{"formula": "B2 AuZn", "sg": "Pm-3m", "case": "+2% biaxial strain in the (001) plane", "xc": "PBE", "density of states within about 0.2 eV of the Fermi level [states/eV per atom]": 0.243, "mean Fermi velocity [10⁵ m/s]": 14.53, "mean in-plane stress, positive in tension [GPa]": 0.367}